r²SCAN gives an O atom (bonded to 1 In, 1 Ga and 2 Zn; 3.62 Å from the defect) at interstitial H (charge -1; as H on metal; nearest metals In at 1.9 Å, In at 1.9 Å, Ga at 2.8 Å, Ga at 2.8 Å and Zn at 3.2 Å) in InGaZnO<sub>4</sub> in the amorphous state (remark: not checked against measurements; a learned potential made the glass; usually not the lowest form at this charge; includes a lasting rearrangement of the glass; without the cell's charged background, about 0.2 eV higher per unit of positive charge; with the core hole its sign may differ) an initial-state O 1s binding-energy shift (relative to its element's mean in the defect-free film) of -0.34 eV and an initial-state O 1s binding-energy shift (relative to the same atom without the defect) of -0.21 eV.